{"compound": "Mg4ZnO5", "space_group": "C2/m, No. 12", "method": "r2SCAN", "density [g/cc]": 4.32, "formation energy with respect to competing phases [meV per atom]": 18, "energy of cohesion [eV per atom]": 4.94}
{"compound": "AgC3O3N2H3S", "space_group": "P21/c, No. 14", "method": "r2SCAN+D4", "density [g/cc]": 3.03, "formation energy with respect to competing phases [meV per atom]": 281}
{"compound": "Pd5Ga3", "space_group": "Pbam, No. 55", "method": "PBEsol", "density [g/cc]": 10.76, "formation energy with respect to competing phases [meV per atom]": 9, "DOS(EF) [per eV per atom]": 0.42}
{"compound": "Mg3Hg12WSe16", "space_group": "I-43m, No. 217", "method": "r2SCAN+rVV10", "density [g/cc]": 7.14, "formation energy with respect to competing phases [meV per atom]": 144, "energy of cohesion [eV per atom]": 2.43, "DOS(EF) [per eV per atom]": 0.23}
{"compound": "LiZn14Ge16AsO48", "space_group": "R3, No. 146", "system": "NSP calculation", "method": "r2SCANh", "density [g/cc]": 6.17}
{"compound": "Cu2ZnSiS4", "space_group": "Pmn21", "method": "r2SCAN+rVV10", "density [g/cc]": 4.09, "formation energy with respect to competing phases [meV per atom]": -16, "energy of cohesion [eV per atom]": 4.06, "measured": "density 3.964 g/cm³ (orthorhombic, calculated from X-ray cell)"}
{"compound": "GdCdIn2", "space_group": "Cmcm, No. 63", "method": "r2SCAN", "density [g/cc]": 8.49, "formation energy with respect to competing phases [meV per atom]": 44, "energy of cohesion [eV per atom]": 2.91, "DOS(EF) [per eV per atom]": 0.43}
{"compound": "Sr5Ga3", "space_group": "I4/mcm, No. 140", "method": "r2SCAN", "density [g/cc]": 3.79, "formation energy with respect to competing phases [meV per atom]": 12, "energy of cohesion [eV per atom]": 2.56, "DOS(EF) [per eV per atom]": 0.57}
{"compound": "InAsTe3", "space_group": "Cm", "method": "r2SCAN+rVV10", "density [g/cc]": 6.38, "energy of cohesion [eV per atom]": 2.82}
{"compound": "Cu2CdSiSe3S", "space_group": "Cm", "method": "r2SCAN+rVV10", "density [g/cc]": 5.25, "formation energy with respect to competing phases [meV per atom]": 7, "energy of cohesion [eV per atom]": 3.70}
{"compound": "DyPd2Si2", "space_group": "I4/mmm, No. 139", "method": "r2SCAN", "density [g/cc]": 8.49, "formation energy with respect to competing phases [meV per atom]": -68, "DOS(EF) [per eV per atom]": 0.42}
{"compound": "La2(CN2)3", "space_group": "C2/c, No. 15", "method": "r2SCAN", "density [g/cc]": 4.41, "formation energy with respect to competing phases [meV per atom]": 6, "energy of cohesion [eV per atom]": 6.32}